When Hg on the In site (site 2 of 4) in trigonal In4Ga2AsSb5 in P3m1 (substitution level 1/12) is calculated with LDA, the ΔE_sub is 0.63 eV.
When Cd on the vanadium site in triclinic BaV2P4O14 in P-1 (substitution level 1/4) is calculated with HSE, the calculated HOMO-LUMO energy gap ΔE_HL is 2.141 eV, the total magnetization of the cell is 5 μ_B and the maximum local spin moment is 1.665 μ_B.
When Fe on the Sn site in ilmenite-type CaSnO3 (substitution level 1/8) is calculated with DD-r²SCANH, the calculated HOMO-LUMO energy gap ΔE_HL is 0.000 eV, the total magnetization of the cell is 4 μ_B and the maximum local spin moment is 3.919 μ_B.
We ran HSE on the (110) tetragonal HgGeSb2 surface in I-42d (9.0-Å-thick slab) and found that its E_vac − E_CBM is 4.42 eV.